Relaxed structures from a DFT study of interstitial F near the interface of amorphous Al2O3 on amorphous InGaZn4O7

They can include metastable forms and reference structures, such as a clean host or a free molecule. Learned potentials proposed many of the starting structures, and made any amorphous part.

A periodic cell (Al52FGa11In11O155Zn44, charge -1), relaxed in HSE06:
274
Lattice="11 0 0 0 11 0 0 0 25.5228" pbc="T T T"
Al 3.638 1.363 0.008
Zn 3.579 4.407 0.034
Zn 0.567 1.345 0.175
O 5.527 3.893 0.169
O 8.575 7.77 0.172
Al 10.706 4.597 0.323
Zn 2.25 6.992 0.361
Zn 10.531 7.915 0.423
Zn 5.1 8.649 0.36
Ga 6.668 0.514 0.495
O 7.031 9.747 0.564
In 7.591 5.839 0.662
O 3.215 8.855 0.767
Zn 8.63 2.315 1.427
O 2.998 5.623 1.417
O 6.016 7.212 1.417
O 3.951 1.876 1.672
O 10.438 1.558 1.815
O 6.878 1.374 2.104
O 7.764 3.998 2.055
O 10.87 4.486 2.106
O 0.866 7.607 2.082
In 7.745 8.463 2.1
In 5.711 3.201 2.26
Zn 4.463 6.532 2.371
Zn 1.361 5.71 2.56
O 8.668 6.601 2.556
Zn 2.354 8.916 2.601
Zn 10.722 10.896 2.799
O 9.521 9.368 2.936
Ga 3.036 0.964 3.014
O 1.671 10.698 2.96
Zn 0.325 2.799 3.14
O 4.849 4.877 3.3
Zn 10.46 7.685 3.513
In 8.916 4.828 3.64
O 3.771 7.912 3.607
O 6.932 9.578 3.623
O 4.387 0.019 3.803
Zn 6.289 0.645 3.841
O 2.166 2.451 3.773
O 5.538 2.544 4.345
O 1.935 5.46 4.434
Zn 5.264 8.933 4.429
In 3.411 3.86 4.63
Ga 8.612 10.001 4.582
O 10.177 3.382 4.666
O 10.233 0.155 4.773
Zn 5.718 5.712 4.835
O 0.871 8.346 4.841
O 9.938 6.28 5.02
Zn 2.572 7.319 5.058
O 7.546 5.019 5.27
Zn 0.904 10.269 5.302
O 7.639 0.412 5.351
O 6.295 7.367 5.555
Zn 4.213 0.475 5.683
In 0.357 4.818 5.723
O 8.882 8.601 5.748
Zn 9.374 1.558 5.915
Ga 8.064 6.849 5.904
O 4.62 4.621 6.08
O 2.368 0.217 6.16
In 6.412 3.207 6.188
O 5.019 9.742 6.171
O 1.781 3.59 6.639
In 10.681 7.876 6.585
O 3.198 7.73 6.83
Zn 6.569 10.806 6.89
O 5.323 1.453 6.981
Zn 1.491 1.662 6.986
O 8.147 2.454 7.148
Zn 5.29 8.152 7.247
O 0.509 6.125 7.428
O 0.679 9.48 7.364
Zn 2.749 9.595 7.413
O 10.662 1.489 7.543
O 8.691 6.886 7.709
Zn 4.663 5.118 7.966
O 6.228 4.037 8.196
Zn 2.291 6.763 8.205
O 6.657 9.605 8.398
Ga 1.942 3.822 8.507
O 5.563 6.755 8.534
Zn 10.963 10.823 8.547
Zn 4.225 1.179 8.561
Zn 9.683 2.843 8.567
O 2.51 2.081 8.779
Zn 6.981 2.381 8.839
Zn 7.281 5.593 8.875
O 3.785 10.297 8.908
Zn 10.233 5.684 9.013
O 3.081 5.115 9.067
In 8.212 8.479 9.099
O 0.387 3.972 9.444
O 8.768 4.433 9.39
O 9.425 10.081 9.568
O 2.294 7.693 9.828
O 5.664 1.376 9.912
O 8.553 1.999 10.085
Zn 5.623 10.217 10.089
O 1.077 10.902 10.132
O 10.428 7.107 10.294
O 7.492 7.047 10.387
Zn 5.477 7.257 10.412
In 2.763 9.559 10.65
Ga 8.512 0.301 10.756
In 2.071 1.635 10.837
Ga 1.08 7.194 11.087
Ga 8.414 3.64 11.179
Zn 3.464 5.048 11.223
O 4.686 8.819 11.232
Zn 10.69 9.752 11.206
O 3.619 3.129 11.266
O 7.163 10.265 11.29
Ga 5.343 2.438 11.404
O 6.586 3.852 11.399
Zn 0.383 4.354 11.462
Zn 8.907 6.949 11.746
O 3.224 0.229 11.813
O 9.591 4.926 11.896
O 4.91 6.111 11.942
O 1.153 8.774 12.006
O 9.784 0.23 12.075
O 0.684 2.547 12.078
O 1.709 5.717 12.056
O 9.363 8.662 12.607
O 8.555 2.533 12.836
Zn 6.448 5.301 12.801
Ga 10.218 1.737 12.922
O 5.412 1.507 12.997
Zn 4.63 7.808 13.002
Zn 7.69 9.597 13.037
Al 3.95 0.514 13.348
O 7.958 6.349 13.537
Zn 10.964 8.727 13.689
Zn 9.825 5.495 13.807
O 2.899 7.506 13.889
Zn 1.579 2.771 14.104
Al 1.856 5.973 14.072
O 6.237 8.344 14.094
F 3.189 4.609 14.211
O 3.119 1.725 14.257
Zn 4.75 2.84 14.309
O 0.67 4.508 14.275
O 4.149 10.02 14.328
O 6.353 4.092 14.437
O 0.231 6.939 14.392
O 10.987 1.562 14.54
Ga 7.939 3.077 14.509
O 1.219 9.846 14.73
O 7.213 10.577 14.666
Al 7.527 7.381 14.938
Al 2.767 8.959 14.889
O 9.3 4.105 14.986
Al 5.719 9.784 15.247
Al 0.354 0.179 15.544
O 7.871 1.888 15.93
Al 10.812 3.957 15.932
O 8.878 8.042 15.857
Al 8.098 0.174 16.017
O 1.996 6.022 16.037
O 9.75 10.542 15.995
Al 6.008 4.84 16.12
O 4.451 5.69 16.11
O 4.667 3.235 16.232
O 6.871 6.419 16.234
Al 0.401 6.777 16.175
O 1.639 3.326 16.255
Al 3.113 4.429 16.257
O 3.132 8.502 16.544
O 5.358 0.206 16.571
O 6.147 8.875 16.718
O 10.303 5.602 16.789
Al 9.745 9.045 16.948
O 1.009 0.624 17.025
O 7.453 4.214 17.081
O 0.373 8.316 17.052
Al 4.936 1.788 17.22
O 10.042 3.051 17.261
Al 3.533 6.538 17.417
Al 1.685 2.09 17.52
Al 8.114 2.623 17.57
Al 8.7 5.39 17.573
Al 6.47 7.466 17.793
Al 1.952 8.746 17.825
O 7.74 10.889 17.756
O 3.344 1.59 17.987
O 3.164 4.763 18.018
Al 6.068 10.211 17.968
O 6.269 2.346 18.29
O 5.039 6.644 18.482
O 7.83 6.598 18.574
O 2.425 7.263 18.611
O 9.567 9.45 18.685
O 2.22 10.093 18.873
O 8.948 1.866 19.004
O 1.207 2.958 18.982
Al 10.323 3.118 19.074
O 6.103 8.844 19.137
Al 8.966 0.118 19.215
O 9.199 4.562 19.158
O 5.091 0.129 19.316
Al 3.334 0.391 19.277
Al 2.568 4.199 19.548
Al 5.797 3.125 19.77
O 6.477 4.724 20.091
O 1.171 5.329 20.075
Al 5.216 5.961 20.091
Al 10.05 8.52 20.079
O 4.004 3.116 20.158
Al 8.208 5.646 20.157
O 0.773 8.432 20.201
O 10.722 0.256 20.31
Al 2.055 6.991 20.328
O 9.373 7.012 20.479
Al 1.212 10.169 20.462
Al 5.104 8.654 20.577
O 7.809 10.863 20.572
O 3.603 5.591 20.655
Al 6.137 0.344 20.81
O 2.491 0.433 20.835
O 10.573 3.049 20.937
O 3.37 8.342 20.978
O 5.957 2.057 21.177
O 5.888 7.166 21.219
Al 0.586 4.395 21.417
Al 10.776 1.456 21.669
O 9.542 9.203 21.657
O 5.352 10.01 21.66
Al 4.322 2.624 21.878
O 2.197 3.797 22.039
O 8.389 5.575 22.035
O 1.869 6.661 22.139
Al 9.053 7.319 22.194
Al 8.448 10.521 22.237
O 0.99 10.084 22.405
O 9.272 1.162 22.546
Al 3.304 5.347 22.51
Al 2.379 0.337 22.618
Al 3.017 8.077 22.744
O 3.997 1.159 22.812
O 4.739 4.086 22.836
O 1.095 1.641 22.936
O 6.887 0.32 23.045
O 10.803 4.835 22.961
O 7.662 7.944 23.024
Al 6.004 7.224 23.093
O 4.24 6.829 23.178
Al 8.974 4.607 23.341
O 10.462 7.507 23.278
O 7.577 3.397 23.407
Al 10.646 9.318 23.381
Al 5.113 10.577 23.383
O 3.306 9.845 23.482
Al 7.928 1.678 23.56
Al 0.847 6.374 23.647
Al 1.659 3.287 23.758
O 9.004 9.96 23.903
Al 6.065 4.229 24.014
O 2.295 5.108 24.085
O 5.782 8.874 24.09
O 6.56 5.887 24.228
O 1.964 7.881 24.211
Al 7.726 8.911 24.549
O 3.028 2.759 24.752
Al 2.143 9.579 24.985
O 5.07 0.416 25.09
O 0.409 3.177 25.089
O 9.093 4.758 25.122
O 0.324 9.54 25.096
O 8.04 1.5 25.283
O 2.192 0.339 25.433
O 0.363 6.163 25.413

A periodic cell (Al52Ga11In11O155Zn44), relaxed in r2SCAN:
273
Lattice="11 0 0 0 11 0 0 0 25.5228" pbc="T T T"
Al 3.677 1.381 0.036
Zn 3.626 4.428 0.094
O 5.576 3.948 0.154
O 8.586 7.744 0.163
Zn 0.605 1.354 0.27
Al 10.723 4.587 0.354
Zn 5.113 8.661 0.418
Ga 6.681 0.514 0.55
Zn 2.237 7.039 0.456
Zn 10.524 7.906 0.492
O 7.041 9.742 0.61
In 7.573 5.791 0.692
O 3.235 8.89 0.81
O 3.006 5.624 1.44
O 6.021 7.202 1.42
Zn 8.643 2.323 1.482
O 3.972 1.897 1.689
O 10.434 1.547 1.826
O 6.895 1.378 2.149
O 7.737 3.984 2.068
O 10.872 4.47 2.13
O 0.895 7.606 2.057
In 7.753 8.431 2.157
In 5.694 3.189 2.322
Zn 4.487 6.514 2.405
O 8.704 6.571 2.526
Zn 1.368 5.679 2.601
Zn 2.37 8.911 2.682
Zn 10.713 10.888 2.816
Ga 3.062 0.962 3.042
O 9.547 9.331 2.982
O 1.677 10.703 2.965
Zn 0.333 2.78 3.179
O 4.865 4.865 3.344
Zn 10.509 7.657 3.505
O 3.803 7.899 3.623
In 8.915 4.812 3.651
O 6.973 9.561 3.697
O 4.437 10.951 3.733
Zn 6.36 0.58 3.841
O 2.162 2.439 3.774
O 5.427 2.459 4.438
Zn 5.226 9 4.439
O 1.916 5.484 4.462
O 10.155 3.352 4.689
In 3.383 3.864 4.707
Ga 8.679 9.993 4.658
O 10.293 0.15 4.793
Zn 5.724 5.785 4.843
O 0.973 8.394 4.761
O 9.917 6.36 5.032
Zn 2.625 7.276 5.086
Zn 1.067 10.352 5.197
O 7.54 5.021 5.279
O 7.689 0.44 5.362
Zn 4.379 0.698 5.583
O 6.354 7.418 5.577
Zn 9.415 1.646 5.842
In 0.314 4.844 5.772
Ga 8.123 6.858 5.941
O 8.911 8.67 5.946
O 2.525 0.352 6.054
O 4.664 4.681 6.105
In 6.444 3.277 6.199
O 4.956 9.811 6.202
In 10.824 7.995 6.528
O 1.876 3.649 6.588
O 3.284 7.719 6.839
Zn 1.54 1.719 6.876
Zn 6.623 10.784 6.871
O 5.468 1.466 7.06
O 8.192 2.503 7.158
Zn 5.369 8.136 7.219
Zn 3.005 9.691 7.228
O 0.905 9.569 7.29
O 10.723 1.582 7.471
O 0.514 6.222 7.483
O 8.594 6.744 7.781
Zn 4.638 5.131 7.974
Zn 2.308 6.862 8.221
O 6.177 4.003 8.284
O 6.686 9.533 8.339
Zn 0.014 10.884 8.344
Ga 1.95 3.88 8.445
Zn 4.24 1.231 8.513
Zn 9.678 2.909 8.49
O 5.522 6.758 8.574
O 2.566 2.156 8.761
Zn 6.97 2.297 8.772
Zn 7.225 5.569 8.885
Zn 10.132 5.748 8.925
O 3.848 10.338 8.922
O 3.054 5.171 9.117
In 8.26 8.424 9.088
O 0.369 3.993 9.364
O 8.74 4.433 9.443
O 9.506 10.096 9.461
O 5.665 1.333 9.933
O 2.199 7.739 9.896
Zn 5.634 10.193 9.947
O 1.145 10.975 9.976
O 8.601 1.961 10.075
O 10.229 7.138 10.359
Zn 5.438 7.295 10.411
O 7.416 7.065 10.462
In 2.784 9.607 10.603
Ga 8.552 0.246 10.662
In 2.083 1.692 10.776
Zn 10.857 9.907 10.934
Ga 8.406 3.588 11.141
Zn 3.423 5.05 11.098
Ga 0.922 7.219 11.066
O 7.214 10.145 11.115
Zn 0.352 4.325 11.284
O 4.662 8.861 11.273
Ga 5.322 2.382 11.4
O 3.602 3.131 11.395
O 6.579 3.76 11.457
Zn 8.772 6.942 11.82
O 9.614 4.846 11.899
O 2.913 0.199 11.993
O 4.813 6.083 11.95
O 0.88 8.773 12.045
O 9.752 0.024 12.112
O 0.651 2.543 12.076
O 1.604 5.732 12.051
Zn 6.356 5.239 12.707
O 8.55 2.418 12.836
Ga 10.213 1.608 12.864
Zn 7.406 9.649 12.911
O 5.326 1.361 12.97
Zn 4.545 7.777 12.956
O 8.85 8.379 13.327
Al 3.803 0.523 13.422
O 7.878 6.079 13.537
Zn 10.694 8.875 13.603
Zn 9.842 5.418 13.708
O 2.779 7.54 13.799
Al 1.729 6.089 13.888
Zn 1.546 2.763 13.958
O 6.123 8.322 14.035
Zn 4.91 2.727 14.307
O 3.17 1.881 14.389
O 6.363 3.989 14.449
O 0.884 4.566 14.406
O 0.156 6.978 14.434
O 3.966 10.032 14.439
O 0.037 1.538 14.485
Ga 8.027 3.071 14.473
O 6.983 10.614 14.543
Al 7.59 7.424 14.68
O 1.087 9.82 14.726
O 9.447 4.043 14.933
Al 2.592 8.917 14.863
O 3.119 5.214 15.106
Al 5.584 9.72 15.194
Al 0.242 0.151 15.529
Al 7.966 0.172 15.817
O 4.319 5.884 15.783
O 9.611 10.526 15.757
O 7.888 1.891 15.931
Al 10.877 4.028 15.984
Al 6.088 4.828 16.049
O 6.728 6.475 16.036
Al 10.484 7.233 16.047
O 8.843 7.959 16.025
O 1.533 3.174 16.356
O 4.75 3.3 16.367
Al 3.082 3.985 16.401
O 2.784 8.186 16.476
O 5.388 0.233 16.571
O 5.781 8.776 16.68
O 10.356 5.673 16.785
O 7.502 4.253 17.041
O 0.743 0.553 17.104
O 0.076 8.481 17.138
Al 9.358 9.364 17.118
Al 4.987 1.753 17.308
O 9.974 3.244 17.334
Al 3.505 6.625 17.419
O 7.76 10.402 17.41
Al 1.569 1.927 17.622
Al 8.146 2.636 17.551
Al 8.825 5.289 17.67
Al 6.457 7.394 17.66
O 3.307 1.541 17.944
O 2.991 4.882 17.877
Al 1.705 8.671 17.87
Al 6.029 10.1 17.903
O 6.366 2.332 18.308
O 5.066 6.451 18.313
O 7.845 6.57 18.47
O 2.417 7.267 18.651
O 2.215 10.065 18.814
O 9.595 9.647 18.861
O 8.999 1.824 18.954
O 1.204 2.945 19.011
O 6.051 8.745 19.086
Al 10.331 3.155 19.16
O 5.148 0.121 19.264
Al 3.373 0.312 19.255
O 9.207 4.58 19.287
Al 2.558 4.255 19.525
Al 9.241 0.229 19.575
Al 5.849 3.148 19.773
O 4.036 3.181 20.042
Al 5.227 5.965 20.042
O 6.506 4.75 20.072
O 1.153 5.33 20.079
Al 10.055 8.561 20.132
Al 8.169 5.704 20.197
O 0.779 8.437 20.168
O 10.852 0.359 20.417
Al 2.073 6.996 20.367
O 9.266 7.111 20.47
Al 1.291 10.147 20.519
O 3.593 5.628 20.579
Al 5.119 8.658 20.593
O 7.848 10.921 20.627
O 2.585 0.388 20.829
Al 6.163 0.37 20.834
O 10.59 3.058 20.993
O 3.369 8.377 20.982
O 5.934 2.079 21.154
O 5.909 7.152 21.174
Al 0.627 4.404 21.462
O 9.614 9.289 21.692
O 5.39 10.015 21.654
Al 10.833 1.511 21.811
Al 4.271 2.672 21.842
O 2.275 3.78 22.009
O 8.429 5.602 22.051
O 1.892 6.665 22.148
Al 9.063 7.331 22.23
Al 8.439 10.508 22.333
O 1.059 10.064 22.418
Al 3.346 5.371 22.525
Al 2.449 0.333 22.65
O 9.3 1.167 22.6
O 4.041 1.185 22.782
O 4.777 4.135 22.762
Al 3.034 8.108 22.778
O 1.185 1.656 22.964
O 10.835 4.845 22.977
O 7.666 8.037 22.975
O 6.899 0.344 23.052
O 4.271 6.858 23.136
Al 6.031 7.251 23.101
O 10.498 7.52 23.259
O 7.589 3.408 23.374
Al 8.993 4.612 23.364
Al 10.679 9.332 23.429
Al 5.151 10.583 23.416
O 3.355 9.856 23.497
Al 7.939 1.702 23.61
Al 0.881 6.384 23.69
Al 1.736 3.301 23.811
Al 6.079 4.255 23.991
O 9.024 9.962 23.965
O 2.331 5.107 24.07
O 5.8 8.879 24.119
O 6.61 5.911 24.172
O 2.005 7.88 24.244
Al 7.739 8.907 24.603
O 3.143 2.789 24.735
Al 2.171 9.592 25.037
O 5.098 0.426 25.098
O 0.478 3.18 25.113
O 9.111 4.727 25.133
O 0.353 9.535 25.122
O 8.038 1.515 25.32
O 2.221 0.372 25.398
O 0.373 6.157 25.421
